Q: What does r2SCAN+D3(BJ) give for P_Se in TeOSe [P2₁/m] (1/8 substitution)?
A: The substitution energy is 1.6 eV.

Task: estimate the r2SCAN meta-GGA result for Hf2Ni2AlSb [I-42d].
Answer: volume per atom 18 A^3/atom

Task: estimate the GW (G0W0 from PBEsol) result for Au₄SiGeO₆ [P1].
Answer: strong-absorption onset (α = 10 μm⁻¹) 3.756 eV, reflectance at 589 nm 16.11 %, refractive index at 589 nm 2.341, imaginary refractive index (589 nm) 0.009, refractive index at 193 nm 1.976 and imaginary refractive index (193 nm) 1.076

Q: What does HSE06 hybrid DFT give for CaPtP [P213]?
A: The calculated VBM–CBM gap is 0.0 eV.